Computed values

With r²SCAN+rVV10, we obtain for Hf₂N₂S (P3̄m1) a shear elastic modulus of 91 GPa and a modulus of elasticity of 233 GPa.
With r²SCAN+rVV10, we obtain for the (001) surface of Sr3AlN3 (Cmce) a surface formation energy of 0.86 J/m^2.